Computed values

* WMoGe4 (space group Cmmm): HISS density of states within about 0.4 eV of the Fermi energy 0.108 states/eV per atom
* NiHfAs2 (0 0 1) surface (space group Pnma, #62), film 13.0 angstroms in thickness: HSE06 hybrid DFT computed electronic band gap 0.00 eV
* Ga5NAs4 (space group Imm2): DFT-LDA density of states within about 0.4 eV of the Fermi energy 0.033 states/eV per atom
* FePt2Ni5 (space group Cmmm, #65), neutral missing Fe atom, 32-atom simulation cell, with respect to the elemental phases: PET-OMat-S (machine-learned potential) defect formation energy 1.73 eV